Calculated properties

Compound	Space group	Functional	Result
Ba4PbBi3O12	#83	r2SCAN meta-GGA	ρ 8.00 g cm⁻³; cohesive energy per atom 4.57 eV/atom; density of states at the Fermi level 0.133 per eV per atom
CsRbVO3	Amm2	r2SCAN+U	ρ 4.81 g cm⁻³; E_compound − E_competing phases 44 meV per atom